Computed values

bare amorphous HfO2, MoF6 adsorbed, 1.19 nm² cell, gas at 10 Pa by transition-state theory on rev-vdW-DF2//r2SCAN+rVV10 (remark: this method missed its lab check on desorption; a lower, reacted state exists; includes a rearrangement of the surface; one patch of a glass that a learned potential made) → log10 of the equilibrium fractional coverage by the intact molecule, ignoring reactions (250 °C) 0.0
clean TiN(100), tricarbonyl(cycloheptatriene)molybdenum adsorbed on a full inhibitor layer of bis(dimethylamino)dimethylsilane (bound by SiMe2(NMe2)2 → SiC4H12N* + C2H6N*; 1.1 per nm²), less one molecule per cell,, surface cell area 1.78 nm² by r2SCAN+rVV10 → shortest distance from the molecule's O to the surface's Ti 2.14 Å, height of the precursor's Mo above the undisturbed layer's top heavy atom 0.5 Å, net Bader charge of the adsorbed molecule -1.48 e